Computed values

ωB97X-D3(BJ) predicts that gaseous Co(CO)2(NO)(N2)⁺ (doublet, cation of: dicarbonyl(dinitrogen)(nitrosyl)cobalt) has a Hirshfeld charge on the Co atom of 0.24 e, a Hirshfeld charge on each carbonyl ligand of 0.18 e, a Hirshfeld charge on the nitrosyl ligand of 0.20 e, a Hirshfeld charge on the dinitrogen ligand of 0.20 e, a Hirshfeld spin population on the Co atom of 1.75 and a Hirshfeld spin population on each carbonyl ligand of 0.01. scalar-relativistic r²SCAN gives an isolated pair of neutral Al and Sc atoms (lowest electronic state found, head-on collision, by centre-of-mass energy) (remark: not checked against measurements) a distance of closest approach (at 1000 eV) of 0.4265 Å and a distance of closest approach (at 3000 eV) of 0.2688 Å. HSE06 on r²SCAN geometries predicts that an O atom (bonded to 1 In and 3 Zn; 3.22 Å from the defect) at an O vacancy holding one H (charge -1; as H on metal; the missing O was bonded to 1 In, 1 Ga and 1 Zn; nearest metals Ga at 2.1 Å, Zn at 2.3 Å, Zn at 3.1 Å, In at 3.4 Å and Zn at 3.5 Å) in a-InGaZnO (In:Ga:Zn = 1:3:6) (remark: such values missed their lab check; a learned potential made the glass; it may ionize in a larger cell; metals trap two of the electrons, and in HSE06 such forms are almost never as stable as charge +1) has a quadrupole coupling C_Q of ¹⁷O of 2.65 MHz. HSE predicts that the O-site F dopant in low-density a-InGaZnO4 (5.53 g/cc) (oxygen site, nearest neighbors in the defect-free cell: Ga 1.90 Å, Zn 2.02 Å, In 2.11 Å, Zn 2.12 Å) (remark: a learned potential made the glass; not checked against measurements; one site in one model) has a reaction energy of filling the O vacancy (negative if favourable) (from ½F2, charge 0 when empty and +1 when filled, Fermi level at the conduction band minimum) of -4.19 eV and a reaction energy of filling the O vacancy (negative if favourable) (from ½F2, charge +2 when empty and +1 when filled, Fermi level at the conduction band minimum) of -4.08 eV. HSE gives divanadium hydride (V2H) (space group I4_1/amd, No. 141) (at the r2SCAN equilibrium geometry) a product ρλ of resistivity and mean free path (constant mean free path, along a) of 7.83 ×10⁻¹⁶ Ω m², a product ρλ of resistivity and mean free path (constant mean free path, along c) of 8.14 ×10⁻¹⁶ Ω m² and a product ρλ of resistivity and mean free path (constant mean free path, from the conductivity's mean over directions) of 7.93 ×10⁻¹⁶ Ω m². HSE gives a F_i center in cubic gallium antimonide a distance from the F atom to its nearest neighbour, Ga (charge +1) of 1.94 Å. PBE0-D3(BJ) on r²SCAN+rVV10 geometries predicts that one CO molecule in amorphous silicon oxycarbide with 9% C and no H (modelled as Si42C10O64) (at one cell's lowest site, centred 3.23 Å from the nearest atom of the undisturbed glass, closest contact C to O 3.12 Å) (remark: not checked against measurements; the glass is a bond-switching model; for the intact gas, which may also react with the glass) has a solution energy (from the free gas, negative if bound) of -0.35 eV. r²SCAN+rVV10 on r²SCAN geometries gives Sr interstitial in a-SiO2 (total cell charge 0, mean over cells of the lowest-energy site) (remark: not checked against measurements; a learned potential made the glass) a solution energy (against bulk Sr) of -0.89 eV and a solution energy (against a free Sr atom) of -2.87 eV. DD-r²SCAN predicts that a Ge_Zr center in baddeleyite (zirconia) (ground-state structure at each charge state q) (remark: the supercell may bias an open shell's anisotropy; not checked against measurements) has a lowest principal value of the elastic dipole (positive if it expands the crystal) (charge +1, Fermi level at the valence band top) of -15.0 eV, a middle principal value of the elastic dipole (positive if it expands the crystal) (charge +1, Fermi level at the valence band top) of -5.1 eV and a highest principal value of the elastic dipole (positive if it expands the crystal) (charge +1, Fermi level at the valence band top) of 0.0 eV. HSE06 on r²SCAN geometries gives a Zn atom (bonded to 4 O and 1 H; to 4 O without the defect; 1.93 Å from the defect) at an O vacancy holding one H (charge +1; as H on metal; the missing O was bonded to 1 In and 3 Zn; nearest metals Zn at 1.9 Å, In at 1.9 Å, Zn at 2.1 Å, Zn at 2.6 Å and Zn at 3.3 Å) in a-In-Zn-O (cation ratio In:Zn = 1:1) (remark: such values missed their lab check; a learned potential made the glass) a quadrupole coupling C_Q of ⁶⁷Zn of 18.9 MHz. CCSD(T)//ωB97X-D3(BJ) gives electron-impact cracking of SiClBr2I gas to SiClBr2⁺ + I + 2e⁻ (remark: not checked against measurements) a thermochemical threshold energy at 0 K of 10.62 eV. HSE predicts that Si dangling bond back-bonded to two Si and one O near the HfO2/Si(001) interface (0.4 Å into the Si from interface 1, the upper (001) face of Si against HfO2, total charge +1, reaction: among the atoms of Si-H + H in a bond of the channel, a step that breaks Si-H, Si-O and Si-H and forms Si-Si, Si-H, O-H and Hf-O) (remark: one path at one site in one model; a more direct path may be much lower; not checked against measurements) has an energy of the transition state relative to the neutral dangling bond alone, H2 in the gas and a hole at the valence edge of Si of 0.41 eV. HSE06 on r²SCAN geometries gives one Ga interstitial in porous carbon-doped oxide (SiCOH) with a methyl-to-Si ratio of 2/3 (q = +1 e, Fermi level in mid-gap, arithmetic mean over the global-minimum sites of the cells) (remark: not checked against measurements; the glass is a bond-switching model) a solution energy (against a free Ga atom) of -1.63 eV. rev-vdW-DF2//r²SCAN+rVV10 predicts that AlMe3 adsorbed on GaAs(100)-(2×2), ending in As dimers with one H each (coverage 0.78 per nm², intact) (remark: not checked against measurements) has an adsorption energy (against half a free Al2Me6 molecule) of -0.32 eV. dielectric-dependent range-separated hybrid r²SCAN gives NH2 on Se's site in free-standing monolayer 2H-WSe2 a most stable charge with Fermi level in mid gap of 1 e, a highest stable charge of 1 e and a lowest stable charge of -1 e. ωB97X-D3(BJ) predicts that gaseous SnH2(tBu) (name: (tert-butyl)dihydridotin) has a zero-point energy of 3.643 eV. RPBE//rev-vdW-DF2 predicts that the reaction AlHI2* → AlI2* + H* on Al/Sc-terminated Al3Sc(111) (remark: this method puts whole depositions too far uphill) has a reaction energy (each species adsorbed separately) of -0.18 eV. harmonic transition-state theory on optB88-vdW//rev-vdW-DF2 predicts that the reaction CH2OH* → HCHO* + H* on Mo(110) (remark: the same calculation in rev-vdW-DF2 missed its lab check on barriers) has a log10 of the forward rate constant in s⁻¹ (200 °C) of 7.1, a log10 of the forward rate constant in s⁻¹ (300 °C) of 8.2, a log10 of the forward rate constant in s⁻¹ (400 °C) of 8.9 and a log10 of the backward rate constant in s⁻¹ (300 °C, per site at unit coverages) of -3.2. PBEsol ΔSCF on r²SCAN+rVV10 geometries predicts that a Si atom (in C4H15HfN2O3Si; bonded to H, O and 2 N) of the adsorbed product of the step Hf-O-H* + SiH(NMe2)3 → Hf-O-SiH(NMe2)2* + HNMe2 (earlier: HfCl4 binds at O-H and loses Cl as HCl, then H2O replaces the grafted group's Cl with OH, releasing HCl (three times)) on α-cristobalite SiO2(101) surface with 4.9 single silanol groups per nm² (adsorbate coverage of 0.61 per nm²) (remark: not checked against measurements; the product may have lower forms) has a core-level Si 2p3/2 binding-energy shift (relative to Si bonded to H and 3 N in gaseous SiH(NMe2)3) of 0.94 eV. r²SCAN+rVV10 gives a slab model of the orthorhombic Pca21 HfO2 (101) surface (free-standing, 8 cation layers) (polar axis c, with 1 × (3 O replaced by 2 N) on each face per 36 Å² cell, faces named by its polarization as cut) (remark: not checked against measurements; the film left that phase as it relaxed, and what it became depends on the search) a mean bond length of O bound to 3 cations (at the polarization's positive face) of 2.13 Å and a mean Bader charge of O bound to 3 cations (at the polarization's positive face) of -1.33 e. B2GP-PLYP-D3(BJ)//ωB97X-D3(BJ) gives the gas-phase dissociative ionization e⁻ + BMe(NMe3) → BMe + NMe3⁺ + 2 e⁻ (remark: not checked against measurements) a thermochemical threshold energy at 0 K of 8.25 eV. transition-state theory on optB88-vdW//r²SCAN+rVV10 predicts that MoCl5 adsorbed on a full inhibitor layer of butanoic acid (bound by nPrCOOH + NH2* → C4H7O2* + NH3; 4.3 per nm²) on a-Si3N4 slab terminated by NH2 (4.3 nm⁻²) and NH (4.3 nm⁻²) (1.16 nm² slab cell, gas phase at 10 Pa) (remark: not checked against measurements; its electronic state is in doubt; one patch of a glass that a learned potential made; the slab has a lower form; with estimated vibrations) has a log10 of the equilibrium fractional coverage by the intact molecule, ignoring reactions (400 °C) of -7.2. r²SCAN+rVV10 predicts that one Ni atom on free-standing monolayer 1H-MoS2 with O in place of one S of the upper face (at the transition state for passing through) has a deformation energy of the sheet of 3.55 eV. r²SCAN gives a Ga atom (bonded to 5 O; 3.85 Å from the defect) at an O vacancy holding two H (charge +2; as one H on metal and a hydroxyl; the missing O was bonded to 1 Ga and 3 Zn; nearest metals Ga at 1.9 Å, Zn at 1.9 Å, Zn at 2.1 Å, Zn at 2.8 Å and Zn at 3.3 Å) in a-Ga-Zn-O (cation ratio Ga:Zn = 1:2) (remark: not checked against measurements; a learned potential made the glass; without the cell's charged background, about 0.2 eV higher per unit of positive charge; with the core hole its sign may differ) an initial-state Ga 1s binding-energy shift (relative to its element's mean in the defect-free film) of -0.08 eV and an initial-state Ga 1s binding-energy shift (relative to the same atom without the defect) of -0.18 eV.